r2SCAN meta-GGA run on monoclinic As2Co finished: energy required to release solid arsenic = 0.42 eV per As atom, first-stage gravimetric arsenic release capacity = 71.8 %